DFT results

compound & case & functional & distance between the slab's top and bottom atomic planes, not counting H [Å] & smallest separation between two non-hydrogen atoms [Å] \\
\hline
zinc blende SiGe (110) surface & 17.7 Å film, hydrogen-capped & DFT-PBEsol & 15.62 & 2.382 \\